Simulation summary

| Crystal | Symmetry | System | Functional | Nearest-neighbour Ta–Te distance, charge state +2 [Å] | Distance of the Ta atom from the lattice site, charge +2 [Å] | Nearest-neighbour Ta–Te distance, charge state +1 [Å] | Distance of the Ta atom from the lattice site, charge +1 [Å] | Nearest-neighbour Ta–Te distance, charge state 0 [Å] | Distance of the Ta atom from the lattice site, charge 0 [Å] |
|---|---|---|---|---|---|---|---|---|---|
| ZnTe | F-43m | Ta on Zn's site | DD-RSH-CAM | 2.66 | 0.08 | 2.70 | 0.06 | 2.71 | 0.19 |